Simulation summary

| Formula | Space group | System | Functional | Substitution energy E_sub [eV] |
|---|---|---|---|---|
| Bi3 S1 Te2 | #164 | Cl dopant on a Te site (ClTe) (6-fold site), sublattice concentration 1/12 | SevenNet-0+D3(BJ) (machine-learned potential) | -0.89 |